Simulation summary

With hybrid DFT (HSE06), we obtain for Al1 Au2 Ca1(100) surface (Pnma) (7.5-Å-thick slab) (remark: doubtful: it includes the strain energy of another functional's geometry) a surface energy of 1.15 J/m². With DFT (r2SCAN), we obtain for a vanadium-on-Mo substitution (site 1 of 2) in Mo1 N3 Sr1 (P1) (on 1 of 6 sublattice sites) a net spin moment of the cell of 1 μB and a largest spin moment on one atom of 0.227 μB.